Simulation summary

crystal & case & theory & remark & result \\
\hline
amorphous indium gallium zinc oxide (In:Ga:Zn = 1:1:4 in atomic ratio) with interstitial oxygen & at a site where it rests at charge 0 as a peroxide ion, with O bonded to Zn at 2.09 Å, Zn at 2.48 Å, In at 2.58 Å, and O bonded to Zn at 2.07 Å, In at 2.20 Å, In at 2.23 Å & HSE06 & a learned potential made the glass; not checked against measurements, and a related check on crystals missed; a single hole may be bound too weakly; one site in one model & (−/0) charge transition level below the CBM 0.84 eV; (2−/−) charge transition level below the CBM 1.11 eV; (−/0) charge transition level above the VBM 1.54 eV; (2−/−) charge transition level above the VBM 1.27 eV \\
substrate-free 1L h-BN with one adsorbed Ag atom & - & HSE06 & the conduction band edge is a weakly bound state; such values missed their lab check & (0/+) charge transition level below the CBM 4.69 eV \\